With r2SCAN, we obtain for NbPt₄Rh₄ [I4/mmm, no. 139] an electrons per atom (filled shells, Nb 4d) of 4.0, a band centre from the Fermi level (filled shells, Nb 4d) of -3.52 eV, an electrons per atom (filled shells, Rh 4d) of 8.2, a band centre from the Fermi level (filled shells, Rh 4d) of -2.86 eV, an electrons per atom (filled shells, Pt 5d) of 8.9 and a band centre from the Fermi level (filled shells, Pt 5d) of -3.73 eV.